First-principles data

[RPBE-D3//r2SCAN+rVV10] SiMe3Cl adsorbed on hydroxylated monoclinic HfO2(-111), with 2.3 terminal OH, 2.3 bridging OH and 2.3 H2O per nm², molecular adsorption, coverage 0.76 nm⁻² (remark: not checked against measurements): ΔE_ads (negative means binding) = -0.56 eV
[RPBE-D3//r2SCAN+rVV10] atomic F adsorbed on fluorinated wurtzite ZnO(0001), with 5.6 bridging F per nm², at an adsorbate coverage of 0.92 per square nanometre (remark: not checked against measurements; a self-trapped state could be lower; the gap nearly closes, so it's sensitive to the cell and method; the slab has an unscreened polarization field): ΔE_ads (negative means binding) = -2.68 eV, adsorption energy relative to ½ F₂ = -1.70 eV
[RPBE-D3//r2SCAN+rVV10] Ti(OiPr)4 adsorbed on bare InP(110), molecular adsorption, coverage 0.51 nm⁻² (remark: the same calculation in r2SCAN+rVV10 missed its lab check): ΔE_ads (negative means binding) = -1.39 eV
[HSE06-D3//r2SCAN+rVV10] AsH₃ on 1 ML H-capped Si(111) (one H atop each top Si), molecular adsorption, coverage 0.87 nm⁻² (remark: not checked against measurements): ΔE_ads (negative means binding) = -0.22 eV
[rev-vdW-DF2//r2SCAN+rVV10] HF/a-Si₂N₂O (surface groups per nm²: 1.7 NH₂, 3.4 OH, 3.4 NH), molecular adsorption, coverage 0.85 nm⁻² (remark: not checked against measurements; one small patch, and a learned potential made the glass; the surface is metastable, as it has a lower form): ΔE_ads (negative means binding) = -0.85 eV
[rev-vdW-DF2] TaCl₃ on N-terminated ε-TaN(101̄1) (remark: this method missed its lab check): binding energy to the surface (negative if bound) = -5.68 eV, formation energy referenced to solid Ta and gas-phase HCl and H₂ = -5.59 eV
[HSE06-D3//r2SCAN+rVV10] dicobalt hexacarbonyl tert-butylacetylene adsorbed on a free monolayer of MoS2, with one top S in 16 missing, molecular adsorption, coverage 0.72 nm⁻² (remark: not checked against measurements): ΔE_ads (negative means binding) = -1.27 eV
[r2SCAN+rVV10] SiH₂Cl₂ on bare NiSi(010), Miller indices referred to the Pnma cell with b as the short axis, molecular adsorption, coverage 0.89 nm⁻² (remark: not checked against measurements; the thin slab distorts; the surface is metastable, as it has a lower form; at best metastable, as a reacted form is lower in r2SCAN+rVV10): ΔE_ads (negative means binding) = -1.61 eV
[rev-vdW-DF2] adsorbed PF₃ on Si-terminated tetragonal MoSi₂(112) (remark: this method missed its lab check): binding energy to the surface (negative if bound) = -0.40 eV, ΔEf (vs. HF(g), PH₃(g), H₂(g)) = -1.80 eV
[r2SCAN+rVV10] VO(OiPr)3 adsorbed on bare Cu(111), molecular adsorption, coverage 0.67 nm⁻² (remark: this method missed its lab check): ΔE_ads (negative means binding) = -1.80 eV
[optB88-vdW//rev-vdW-DF2] H2 adsorbed on Ir(111) precovered with 6.8 I per nm², 1.03 nm² cell (remark: the same calculation in rev-vdW-DF2 missed its lab check on clean surfaces; an adsorbed state may be short-lived): binding energy to the surface (negative if bound) = -0.07 eV, change in adsorption energy relative to the clean surface (positive = weaker binding) = -0.01 eV
[r2SCAN+rVV10] SiHCl₃/Ni(111), clean surface, molecular adsorption, coverage 1.20 nm⁻² (remark: this method missed its lab check; at best metastable, as a reacted form is lower in r2SCAN+rVV10): ΔE_ads (negative means binding) = -0.56 eV
[RPBE-D3//r2SCAN+rVV10] BCl2 adsorbed on α-cristobalite SiO2(101) with 4.9 single silanols per nm², coverage 0.61 per nm², intact (remark: the same calculation in r2SCAN+rVV10 missed its lab check; at best metastable, as a reacted form is lower in r2SCAN+rVV10): ΔE_ads (negative means binding) = -0.53 eV
[optB88-vdW//rev-vdW-DF2] AlH₂(CH₃CH(CH₃)O) adsorption on Al-terminated Al₃Ti(110) (remark: the same calculation in rev-vdW-DF2 missed its lab check): binding energy to the surface (negative if bound) = -2.39 eV, formation energy w.r.t. Al(s) + CH₄(g) + H₂O(g) + H₂(g) = -0.43 eV
[RPBE-D3//r2SCAN+rVV10] O₂ on fluorinated anatase TiO₂(101) (5.2 terminal and 5.2 bridging F per nm²), molecular adsorption, coverage 0.86 nm⁻² (remark: not checked against measurements): ΔE_ads (negative means binding) = -0.09 eV
[r2SCAN+rVV10] SiMe3(NMe2) adsorbed on fluorinated α-Al2O3(0001), with 15.3 bridging F per nm², coverage 0.73 per nm², intact (remark: not checked against measurements): ΔE_ads (negative means binding) = -0.49 eV
[r2SCAN+rVV10//rev-vdW-DF2] Ru(0001) with adsorbed CH₃C(CH₃)O (remark: the same calculation in rev-vdW-DF2 missed its lab check): binding energy to the surface (negative if bound) = -1.31 eV, ΔEf (vs. CH₄(g), H₂O(g), H₂(g)) = 1.92 eV
[RPBE//rev-vdW-DF2] SiH₂Cl₂ adsorbed on the Si-terminated NiSi₂(111) surface (remark: the same calculation in rev-vdW-DF2 missed its lab check): binding energy to the surface (negative if bound) = 0.19 eV, ΔEf (vs. HCl(g), SiH₄(g), H₂(g)) = -1.23 eV
[r2SCAN+rVV10] benzene adsorbed on bare TiN(100), molecular adsorption, coverage 0.86 nm⁻² (remark: this method missed its lab check): ΔE_ads (negative means binding) = -0.78 eV
[r2SCAN+rVV10] MoF6 adsorbed on W(110), with half a layer of O in threefold hollows (2×1), coverage 0.88 per nm², intact (remark: not checked against measurements; at best metastable, as a reacted form is lower in r2SCAN+rVV10): ΔE_ads (negative means binding) = -1.83 eV
[r2SCAN+rVV10] acetone adsorbed on bare CoSi2(111), ending in a Si-Co-Si trilayer, coverage 0.91 per nm², intact (remark: not checked against measurements; a bond of the surface opens): ΔE_ads (negative means binding) = -1.25 eV
[optB88-vdW//rev-vdW-DF2] atomic Br adsorbed on Mo/N-terminated β-Mo2N(001) (remark: the same calculation in rev-vdW-DF2 missed its lab check): binding energy to the surface (negative if bound) = -3.96 eV, reaction energy of formation from gaseous HBr and gaseous H₂ = -2.33 eV
[rev-vdW-DF2//r2SCAN+rVV10] atomic Cl adsorbed on β-Si3N4(0001) with 6.0 OH and 6.0 NH per nm², coverage 0.67 per nm² (remark: not checked against measurements; a self-trapped state could be lower; the gap nearly closes, so it's sensitive to the cell and method; the surface is metastable, as it has a lower form): ΔE_ads (negative means binding) = -1.26 eV, adsorption energy relative to ½ Cl₂ = 0.16 eV
[RPA+rSE@PBEsol//r2SCAN+rVV10] AlCl₃ on Si₀.₅Ge₀.₅(100) with Si–OH and Ge–H on every dimer, arranged on alternate sides of the row, molecular adsorption, coverage 0.82 nm⁻² (remark: not checked against measurements; one random arrangement of the alloy; counts from the monomer, though the vapour can be largely dimers): ΔE_ads (negative means binding) = -1.87 eV
[RPA+rSE@PBEsol//r2SCAN+rVV10] HfCl4 adsorbed on Ge(100)-(2×1), with one H on each dimer atom, coverage 0.78 per nm², intact (remark: not checked against measurements): ΔE_ads (negative means binding) = -0.67 eV
[HSE06-D3//r2SCAN+rVV10] HfCp2Cl2 adsorbed on diamond(100)-(2×1), with one H on each dimer atom, coverage 0.99 per nm², intact (remark: not checked against measurements): ΔE_ads (negative means binding) = -0.70 eV
[rev-vdW-DF2] adsorbed SiH₃F on the Si-terminated (011) surface of MnP-type RhSi (axis convention b < a < c) (remark: this method missed its lab check; some starts fell apart, so it may be short-lived): binding energy to the surface (negative if bound) = -0.68 eV, ΔEf (vs. HF(g), SiH₄(g), H₂(g)) = -1.78 eV
[r2SCAN+rVV10//rev-vdW-DF2] cyclo[CH2CH2CH2CH2CH2] adsorbed on Si-terminated C49-TiSi2(021) (axes a < c < b) (remark: the same calculation in rev-vdW-DF2 missed its lab check): binding energy to the surface (negative if bound) = -0.39 eV, reaction energy of formation from gaseous CH₄ and gaseous H₂ = 3.54 eV
[vdW-DF2] 3-hexyne adsorbed on bare Co(0001), coverage 0.68 per nm², intact (remark: the same calculation in r2SCAN+rVV10 missed its lab check): ΔE_ads (negative means binding) = -1.43 eV
[r2SCAN+rVV10] SiCl4 adsorbed on bare MgO(100), coverage 0.71 per nm², intact (remark: not checked against measurements; a bond of the surface opens): ΔE_ads (negative means binding) = -1.56 eV